Crystal  System  Method  Remark  Position of the band's lowest-lying mode in the harmonic approximation [cm⁻¹]  Maximum harmonic wavenumber among the band's modes [cm⁻¹]
OH-terminated amorphous SiO2 (4.1 OH nm⁻²)  band of the umbrella of CH3 bonded to N (mixed with the antisymmetric deformation of CH3 bonded to Si; 2 modes per cell) at the reacting site before the step O-H* + O-SiMe2(NMe2)* → (O)2SiMe2* + HNMe2 (earlier: SiMe2(NMe2)2 binds at O-H and loses NMe2 as HNMe2), A_cell = 1.5 nm²  r2SCAN+rVV10  such values missed their lab check in r2SCAN+rVV10; one small patch, and a learned potential made the glass  1427  1459